Simulation summary

With ωB97M-V//ωB97X-D3(BJ), we obtain for gaseous GaCl(iPr-amd) (name: chloro(N,N'-diisopropylacetamidinato)gallium) (remark: not checked against measurements) an adiabatic ionization energy of 5.86 eV.
Calculations on gaseous Hf(NHtBu)(OMe)2 (name: (tert-butylamido)dimethoxohafnium) with ωB97M-V//ωB97X-D3(BJ) (remark: not checked against measurements) yield an adiabatic ionization energy (the cation is rearranged) of 5.50 eV.
Calculations on gaseous Pt(dmap) (name: (1-dimethylamino-2-propoxo)platinum) with ωB97M-V//ωB97X-D3(BJ) (remark: not checked against measurements) yield an adiabatic ionization energy of 6.35 eV.
With B2GP-PLYP-D3(BJ)//ωB97X-D3(BJ), we obtain for gaseous Ni(OH)(dmap) (name: (1-dimethylamino-2-propoxo)(hydroxo)nickel) (remark: not checked against measurements; spin-contaminated) an adiabatic ionization energy of 8.39 eV.
Calculations on gaseous ZrPh(OMe)2 (name: dimethoxo(phenyl)zirconium) with ωB97M-V//ωB97X-D3(BJ) (remark: not checked against measurements) yield an adiabatic ionization energy (the cation is rearranged) of 5.60 eV.
With ωB97M-V//ωB97X-D3(BJ), we obtain for gaseous W(CO)4(PMe3) (name: tetracarbonyl(trimethylphosphine)tungsten) (remark: not checked against measurements; far from the other functionals) an adiabatic ionization energy of 6.97 eV.
Calculations on gaseous PdCp2 (name: bis(cyclopentadienyl)palladium) with B2GP-PLYP-D3(BJ)//ωB97X-D3(BJ) (remark: not checked against measurements; a ground state's spin is unsure; a structure keeps a stray imaginary mode) yield an adiabatic ionization energy of 5.63 eV.
Calculations on gaseous SeMe(tBu) (name: (tert-butyl)(methyl)selenium) with r²SCAN-D4//ωB97X-D3(BJ) (remark: not checked against measurements) yield an adiabatic ionization energy of 7.80 eV.